When interstitial lithium in 4H-SiC (4H polytype, +1 charge state, defect concentration 1×10²⁰ cm⁻³, free-carrier scattering neglected) is calculated with r2SCAN + T-matrix and Boltzmann transport (remark: this method missed its lab check on dopants that give free carriers; the defect's scattering is probably a little low), the mean defect scattering rate of 2 THz phonons is 0.038 ns⁻¹, the mean defect scattering rate of 3 THz phonons is 0.18 ns⁻¹, the mean defect scattering rate of 4 THz phonons is 0.56 ns⁻¹, the mean defect scattering rate of 6 THz phonons is 3.0 ns⁻¹, the mean defect scattering rate of 8 THz phonons is 17 ns⁻¹ and the mean defect scattering rate of 12 THz phonons is 63 ns⁻¹.
We ran r2SCAN on brittle cleavage parallel to the (100) crystallographic plane of NbC (Fm-3m) (both surfaces Nb–C terminated, initial interplanar distance 2.24 Å at the cleavage plane) and found that its bonds cut per unit area of the cleavage plane is 19.9 per nm² and its longitudinal modulus along the plane normal is 677 GPa.
When oxygen vacancy near the Al2O3/GaN(0001) interface (1.1 Å into the amorphous Al2O3 from interface 1, the Ga face, (0001), of GaN against Al2O3, at a site bonded to 2 Al + 1 Ga, Fermi level at the VBM of GaN, against O2 molecules) is calculated with HSE06 (remark: one site in one model; not checked against measurements), the formation energy (q = 0) is 5.74 eV.
We ran ωB97M-V//ωB97X-D3(BJ) on gaseous SiMe (name: methylsilicon) and found that its adiabatic electron affinity EA_ad is 0.70 eV.
When the reaction NH* + O* → OH* + N* on Si-terminated NbSi2(10-12) is calculated with rev-vdW-DF2 (remark: this method missed its lab check; the surface itself rearranges), the Ea relative to separately adsorbed reactants is 1.09 eV.
We ran r2SCAN-D4//ωB97X-D3(BJ) on the reactant complex of the gas-phase oxidative addition Rh(C2H4)Cp + NH3 → RhH(C2H4)(NH2)Cp (spin singlet) (remark: not checked against measurements) and found that its H − H(separated reactants) at 298 K is -109.6 kJ mol⁻¹.
We ran B2GP-PLYP-D3(BJ)//ωB97X-D3(BJ) on the gas-phase dissociation triaz → (CH3)2CHNNN + iPr (parent molecule: the neutral radical of the 1,3-diisopropyltriazenido ligand) (remark: not checked against measurements) and found that its bond dissociation energy at 0 K is 0.28 eV.
We ran RPBE on r2SCAN+rVV10 geometries on one Mg atom on free-standing graphene with a divacancy whose 4 rim atoms are replaced by O (remark: not checked against measurements; the top is a crossing of two electronic states; may not be converged; leaving the opening costs more) and found that its penetration barrier through the sheet from the landing site is 0.30 eV.
We ran harmonic transition-state theory on RPBE//rev-vdW-DF2 on the reaction W(C2H5)F5* → WF5* + C2H5* on W(110) (remark: only an estimate, as no saddle converged; a reactant or product has no intact minimum) and found that its log10(k_rev/s⁻¹) at 300 °C, per site at unit coverages is -2.9.
We ran RPBE//rev-vdW-DF2 on NH3* dissociation to NH2* + H* over ε-TaN(10-11) with N termination and found that its activation energy (Ea) relative to the adsorbed reactant state is 0.94 eV and its transition-state energy referenced to the vapor-phase reactant is -0.28 eV.
We ran transition-state theory on rev-vdW-DF2//r2SCAN+rVV10 on the reaction SiH2Cl2(g) → SiHCl2* + H* (dissociative adsorption; SiHCl2 goes to the Ge atom and H to the Si atom) at the two atoms of one dimer (bare Si and bare Ge) on clean silicon (001) surface with a 2×1 reconstruction (cell cross-section 2.36 nm² parallel to the surface) (remark: r2SCAN+rVV10 missed its lab check on barriers) and found that its log rate (base 10, s⁻¹ per free site) with the gas at 1 Torr as the initial state, at 400 °C is 1.0, its log rate (base 10, s⁻¹ per free site) with the gas at 1 Torr as the initial state, at 600 °C is 1.1, its log rate (base 10, s⁻¹ per free site) with the gas at 1 Torr as the initial state, at 800 °C is 1.2, its log rate (base 10, s⁻¹ per free site) with the gas at 1 Torr as the initial state, at 1000 °C is 1.3, its log10 of the surface reaction rate constant in s⁻¹, starting from the adsorbed state, at 400 °C is 8.6 and its log10 of the surface reaction rate constant in s⁻¹, starting from the adsorbed state, at 600 °C is 9.3.
We ran rev-vdW-DF2 on the formation of MoCl3* and NH* from Mo(NH)Cl3* on the Mo/N-terminated (001) facet of β-phase Mo2N (remark: this method missed its lab check; the program warned about an electronic state; a much lower path may exist) and found that its activation energy (Ea) relative to the adsorbed reactant state is 1.34 eV.
When the reaction Rh(acac)(cod)* → Rh(cod)* + acac* on Rh(111) precovered with 3.8 NH per nm² (1.57 nm² cell, acac: acetylacetonate, cod: 1,5-cyclooctadiene) is calculated with optB88-vdW//rev-vdW-DF2 (remark: the same calculation in rev-vdW-DF2 missed its lab check on clean surfaces' barriers; any barrier to entering the layer is left out; DFT didn't follow the whole path), the transition-state energy referenced to the vapor-phase reactant is -1.66 eV.
When the reaction Hf(NMe2)4 → C8H23HfN4* + H* (by C-H scission; Hf(NMe2)4 = tetrakis(dimethylamido)hafnium) at a full inhibitor layer of acetic acid (bound by AcOH → C2H3O2* + H*; 3.2 per nm²), less one molecule per cell, on clean TiSi2(001) with the C54 structure (cell footprint 1.57 nm²) is calculated with optB88-vdW//r2SCAN+rVV10 (remark: not checked against measurements; the slab has a lower form), the ETS − E(separated reactants) is -0.61 eV, the barrier height measured from the adsorbed state is 1.19 eV, the ΔETS, inhibited minus uninhibited surface, each at its best site is 1.70 eV and the reaction energy from the separated reactants to the adsorbed products is -0.81 eV.
When a van der Waals stack of two oppositely oriented HfSe2 monolayers in the AbC AcB arrangement (site order bottom to top, uppercase = anion, symmetric double-gate doping, Tel = 300 K, fixed ions, ΔV = V_vac(top) − V_vac(bottom), each extrapolated to the midplane of the outermost atoms) is calculated with r2SCAN+rVV10 (remark: this method missed its lab check), the ΔV at nh = 3×10¹³ cm⁻² is 27.2 mV, the ΔV at nh = 1×10¹³ cm⁻² is 34.7 mV, the ΔV at nh = 0.3×10¹³ cm⁻² is 47.1 mV, the step in electrostatic potential with no mobile charge carriers is 59.9 mV, the potential step at an n-type carrier density of 0.3×10¹³ cm⁻² is 41.1 mV and the potential step at an n-type carrier density of 1×10¹³ cm⁻² is 23.5 mV.
We ran r2SCAN on Mo self-diffusion along the Σ3 (112)[1-10] symmetric tilt grain boundary in bcc Mo (remark: this method missed its lab check; may depend on the cell's width) and found that its Em^SIA along [1-10] for Mo is 1.19 eV.